Computed values

Task: estimate the r²SCAN result for a Ga atom (neighbours O at 1.83, 1.86, 1.89 and 1.91 Å; nearest metal In at 3.10 Å; 3.9 Å from the defect) at an O vacancy (charge +2; the missing O was bonded to 2 In and 1 Ga; nearest metals Ga at 2.0 Å, In at 2.4 Å, Zn at 2.8 Å, Ga at 2.8 Å and In at 2.8 Å) in amorphous InGaZnO4 of low density (4.75 g/cm³) (remark: such values missed their lab check; a learned potential made the glass; includes a lasting rearrangement of the glass).
Answer: quadrupole coupling C_Q of ⁷¹Ga 14.5 MHz and field-gradient asymmetry η 0.37